Simulation summary

compound & system & method & remark & result \\
\hline
amorphous InGaZnO$_4$ with 6.9 OH/nm² & reaction Mo(PhEt)2 → Mo(PhEt)* + PhEt (Mo(PhEt)2 = bis(ethylbenzene)molybdenum), slab cell with a surface area of 1.16 nm² & r2SCAN+rVV10 & this method missed its lab check on barriers; a lower path may exist; crowded by its periodic images; one patch of a glass that a learned potential made; the slab has a lower form & transition-state energy (relative to the separated reactants) 0.12 eV \\
clean (100)-oriented TiN surface & reaction Ru(tmm)(CO)3 → Ru(tmm)(CO)2* + CO* (Ru(tmm)(CO)3 = tricarbonyl(trimethylenemethane)ruthenium) at a full inhibitor layer of pinacolborane (bound by HBpin → HBpin*; 2.2 per nm²), slab cell with a surface area of 1.78 nm² & rev-vdW-DF2//r2SCAN+rVV10 & not checked against measurements; from a constrained structure, not a true saddle & transition-state energy (relative to the separated reactants) 1.06 eV; activation barrier (from the adsorbed state) 1.39 eV; shift of the transition-state energy by the inhibitor (inhibited less uninhibited surface, each at its best site) 1.36 eV \\
W(110) (clean surface) & reaction [C4H9S]* + Zr(NMe2)4 → NMe2* + [C4H9S]Zr(NMe2)3 (Zr(NMe2)4 = tetrakis(dimethylamido)zirconium) at a full inhibitor layer of butanethiol (bound by BuSH → C4H9S* + ½ H2; 6.1 per nm²), slab cell with a surface area of 1.48 nm² & rev-vdW-DF2//r2SCAN+rVV10 & not checked against measurements; an inhibitor lifts off the surface, over an unknown barrier; from a constrained structure, not a true saddle & transition-state energy (relative to the separated reactants) 7.79 eV; activation barrier (from the adsorbed state) 8.21 eV \\
HfO$_2$ (amorphous, 6.7 surface F per nm²) & reaction [C4H9S]* + MoCl5 → Cl* + [C4H9S]MoCl4 at a full inhibitor layer of butanethiol (bound by BuSH + F* → C4H9S* + HF; 4.2 per nm²), less one molecule per cell,, slab cell with a surface area of 1.19 nm² & rev-vdW-DF2//r2SCAN+rVV10 & not checked against measurements; from a constrained structure, not a true saddle; one patch of a glass that a learned potential made; the slab has a lower form; the top may be a constrained point on the way into the layer & transition-state energy (relative to the separated reactants) -0.43 eV \\
bare Mo(110) & reaction Ru(cymene)(chd) → Ru(cymene)* + chd* (Ru(cymene)(chd) = (1,3-cyclohexadiene)(p-cymene)ruthenium), 1.12 nm² cell & RPBE//r2SCAN+rVV10 & r2SCAN+rVV10 missed its lab check on barriers; a higher saddle may lie on the way; crowded by its periodic images & transition-state energy (relative to the separated reactants) 0.83 eV \\
hydroxylated monoclinic ZrO2(-111), with 4.5 bridging OH per nm², carrying the product of O-H* + Ru(EtCp)(dmpd) → O-Ru(EtCp)* + Hdmpd & reaction Ru(EtCp)* + H2 → RuH(EtCp)* + H* (with that H on an atom that held the fragment), slab cell with a surface area of 1.33 nm² & rev-vdW-DF2//r2SCAN+rVV10 & not checked against measurements; a barrierless path may exist; the reference surface relaxed to a lower form; the surface rearranged as it relaxed & transition-state energy (relative to the separated reactants) 0.37 eV; largest barrier from a minimum on the path itself 0.62 eV \\
bare Cu(111) & reaction Ru(EtCp)2 → Ru(EtCp)* + EtCp* (Ru(EtCp)2 = bis(ethylcyclopentadienyl)ruthenium) at a full inhibitor layer of butanoic acid (bound by nPrCOOH → C4H7O2* + ½ H2; 6.1 per nm²), 1.48 nm² cell & optB88-vdW//r2SCAN+rVV10 & not checked against measurements; a surface atom is drawn up, over an unknown barrier; from a constrained structure, not a true saddle; the inhibitors move aside, over an unknown barrier & transition-state energy (relative to the separated reactants) 3.33 eV; activation barrier (from the adsorbed state) 3.99 eV \\
Ru(0001) (clean surface) & reaction RuO4 → RuO3* + O* at a full inhibitor layer of benzenethiol (bound by PhSH → C6H5S* + ½ H2; 1.9 per nm²), slab cell with a surface area of 1.57 nm² & r2SCAN+rVV10 & not checked against measurements; an unconfirmed saddle; the inhibitors move aside, over an unknown barrier & transition-state energy (relative to the separated reactants) -3.92 eV; shift of the transition-state energy by the inhibitor (inhibited less uninhibited surface, each at its best site) 1.34 eV \\